Q: What does r²SCAN+rVV10 give for the band of the antisymmetric stretch of H bonded to two Si (one mode per cell) at the reacting site after the step H* + H* → H2(g) (with both atoms from the first of two neighbouring top atoms that aren't dimerised (SiH-H and SiH-H); each site atom also has an outer H) on Si(001)-2x1 with a chemisorbed H layer (2.4 nm² cell) (remark: not checked against measurements; this method's intensities are noisy on Si and Ge, and weak ones by twofold or more; the product may have lower forms)?
A: The IR band intensity per simulation cell (electric field along the surface normal) is 5.5 km/mol.